Computed values

MgLaMn2Al (I-4m2) | optB88-vdW | D(E) averaged from about 0.2 eV below to about 0.2 eV above E_F 0.806 states/eV per atom | spin polarization around the Fermi energy -7.49 % | maximum local spin moment 1.248 μ_B
BaNi3Ag2 (P6/mmm) | DFT-LDA | D(E) averaged from about 0.2 eV below to about 0.2 eV above E_F 0.974 states/eV per atom
Y2InGa (Amm2) | r²SCAN | D(E) averaged from about 0.2 eV below to about 0.2 eV above E_F 0.765 states/eV per atom | unscreened plasma energy averaged over polarisation directions 3.229 eV | direction-averaged ρλ 18.03 10⁻¹⁶ Ω m²
ScAg5Si (P4/mmm), on the lattice of ScPt5Si | DFT-LDA | D(E) averaged from about 0.2 eV below to about 0.2 eV above E_F 0.562 states/eV per atom
Mg3ZnN (Pm-3m) | mBEEF | D(E) averaged from about 0.2 eV below to about 0.2 eV above E_F 0.315 states/eV per atom
Ta8Au (I4/mmm) | r2SCAN+D3(BJ)-ATM+SOC | D(E) averaged from about 0.2 eV below to about 0.2 eV above E_F 0.718 states/eV per atom
ZrTiZnGa (I-4m2) | r²SCAN | D(E) averaged from about 0.2 eV below to about 0.2 eV above E_F 0.755 states/eV per atom | average electron speed at the Fermi level 3.277 10⁵ m/s | unscreened plasma energy averaged over polarisation directions 3.490 eV | bare in-plane plasma frequency ω_p,ab 3.925 eV | Drude plasma energy ħω_p along the c axis 2.392 eV | direction-averaged ρλ 14.22 10⁻¹⁶ Ω m²
1T-NbTe2 (P-3m1), +2.25% uniaxial strain along [11-20], other dimensions held | r2SCAN+rVV10 | D(E) averaged from about 0.2 eV below to about 0.2 eV above E_F 0.653 states/eV per atom | average electron speed at the Fermi level 4.349 10⁵ m/s | E_strain 4.594 meV per atom | uniaxial tensile stress (negative in compression) 2.331 GPa